DFT results

ZnAl2SnN4 (Cm); hybrid DFT (HSE06); calculated bandgap: 2.64 eV